{"formula": "ordered In0.75Al0.25Sb0.25P0.5As0.25", "sg": "Ima2", "xc": "DFT (PBEsol)", "volume per atom [Å^3/atom]": 27}
{"formula": "zero-dimensional perovskite Cs4PbBr6", "sg": "R-3c", "case": "In substituting for Pb, 1 in 4", "xc": "DFT-LDA", "remark": "doubtful: it includes the strain energy of another functional's geometry", "substitution energy E_sub [eV]": 0.7}
{"formula": "Mg2Pd9W", "sg": "P4/mmm", "case": "neutral Pd-on-W antisite, vs. pure elements, 48 atoms/cell", "xc": "DFT (PBEsol)", "formation enthalpy [eV]": 0.4}
{"formula": "ordered BiSbAs0.5P1.5", "sg": "Cm", "xc": "MACE-MPA-0 (machine-learned potential)", "bulk modulus B_0 [GPa]": 37}
{"formula": "barium vanadium sulfide (BaVS3)", "sg": "C2221", "case": "(110) surface plane, 22.9 Å slab", "xc": "r2SCAN+D3(BJ)", "remark": "doubtful: the result may have an error that comes from the set-up or the analysis", "valence band maximum below the vacuum level [eV]": 3.8}
{"formula": "(100)-oriented Ag7Cu2 surface", "sg": "P-1", "case": "14.4 Å slab", "xc": "DFT (PBEsol)", "remark": "doubtful: a label or description may not fit the structure that was computed", "N(E) within ~0.2 eV of E_F [states/eV per atom]": 0.262}
{"formula": "(100)-oriented Ag2GeSiSr surface", "sg": "I4mm", "case": "8.7 Å slab", "xc": "HISS", "calculated E_gap [eV]": 0.0}
{"formula": "(11-20)-oriented Cd2MgSe5Sn2 surface", "sg": "R3m", "case": "6.1 Å slab", "xc": "r2SCAN meta-GGA", "valence band maximum below the vacuum level [eV]": 4.5}